DFT results

Fe, thin film exposing the (0001) face, around 10 angstroms thick, outermost iron swapped out for cobalt by DFT-PBEsol (remark: doubtful) -> vacuum work function 5.21 eV